With r2SCAN meta-GGA, we obtain for an H atom (neighbours In at 2.23 Å (which has 5 O); nearest O at 1.76 and 2.51 Å; H at 2.27 Å) at an O vacancy holding two H (charge +1; as two H on metals; the missing O was bonded to 2 In, 1 Ga and 1 Zn; nearest metals Ga at 1.7 Å, Zn at 2.0 Å, In at 2.6 Å, In at 2.9 Å and Ga at 3.1 Å) in low-density non-crystalline InGaZnO4 (mass density 5.53 g/cm³) (remark: a learned potential made the glass; the structure isn't a minimum in HSE06; this form is never the stable one in HSE06) a ¹H a_iso of 901 MHz, a smallest-magnitude principal value of the ¹H hyperfine tensor of 895 MHz, a second-strongest principal hyperfine coupling to the hydrogen-1 nucleus of 903 MHz and a principal value of A(¹H) with the largest magnitude of 905 MHz.